Computed values

1. AbC AcB-stacked antiparallel bilayer CaI2, stacking order: bottom → top, anions: uppercase: r2SCAN+rVV10 (remark: not checked against measurements) E_VBM(Γ) − E_vac (top side) -7.007 eV, layer 1 character of the valence-band maximum (bottom layer = 1) 43 %, layer 2 character of the valence-band maximum (bottom layer = 1) 57 %, E_CBM at M w.r.t. the vacuum above the top surface -2.767 eV, layer 1 character of the conduction-band minimum (bottom layer = 1) 59 %, layer 2 character of the conduction-band minimum (bottom layer = 1) 41 %